DFT results

With PBEsol, we obtain for Ta2NbSiC4 (space group P3m1) an E_f of 0.1 eV/atom. Calculations on NaTi2Cl6 (space group P-31m) with LDA (remark: doubtful: it includes the strain energy of another functional's geometry) yield an E_f of -1.8 eV/atom.